PBEsol predicts that diffusion of the Si vacancy along the coincidence interface of tetragonal MoSi2(110) with N-terminated TiN(111) (matched at 4:9 surface cells, rotated by 0.1°, TiN strained by 0.9% and 0.6%) (remark: the same calculation in r2SCAN missed its lab check; an idealized interface) has a segregation energy from the same defect in bulk MoSi2 (negative if bound) of -0.88 eV.